DFT results

tetragonal Co<sub>4</sub>S<sub>5</sub> (space group I-4) | r2SCAN | atomic volume 18.4 Å³ per atom
rhombohedral As<sub>2</sub>I<sub>2</sub>La<sub>2</sub>Mg (space group R-3m) | PBE | atomic volume 35.0 Å³ per atom